{"formula": "Sc3AsS2Se4", "sg": "Cm", "xc": "HSE06+D3(BJ)", "remark": "without LO-TO splitting", "highest optical phonon frequency at Γ [cm^-1]": 343}
{"formula": "Au₂AgZn", "sg": "P4/mmm, No. 123", "case": "at 3 GPa", "xc": "r2SCAN", "remark": "without LO-TO splitting", "highest optical phonon frequency at Γ [cm^-1]": 177}